Computed values

r2SCAN meta-GGA predicts that the (001) surface of PbTi$_2$O$_6$ (C2/m) (O-terminated, with Pb beneath and, on the other side, O-terminated, with Ti beneath) has a surface energy averaged over both terminations of 1.03 J m⁻², an unoccupied surface-state depth (E$_c$ − E$_{ss}$) of 0.56 eV and an average tensile surface stress (τ$_{11}$ + τ$_{22}$)/2 of 1.5 N/m.
r2SCAN meta-GGA gives the (010) surface of Er$_2$ReB$_6$ (Pbam) (B-terminated, with ErB beneath and, on the other side, B-terminated, with B beneath) a surface energy averaged over both terminations of 2.71 J m⁻² and an average tensile surface stress (τ$_{11}$ + τ$_{22}$)/2 of 0.9 N/m.
r2SCAN meta-GGA predicts that the (011) surface of ordered Zr$_{0.5}$Ti$_{0.5}$ (Amm2) (Ti-terminated, with Ti and Zr beneath and, on the other side, terminated by 2 Zr, with Zr beneath) has a surface energy averaged over both terminations of 1.90 J m⁻² and an average tensile surface stress (τ$_{11}$ + τ$_{22}$)/2 of 2.0 N/m.
r2SCAN meta-GGA predicts that the (100) surface of LaRh$_3$B (Pm$\bar{3}$m) (LaRh-terminated, with Rh$_2$B beneath and, on the other side, Rh$_2$B-terminated, with LaRh beneath) has a surface energy averaged over both terminations of 1.92 J m⁻² and an average tensile surface stress (τ$_{11}$ + τ$_{22}$)/2 of 2.1 N/m.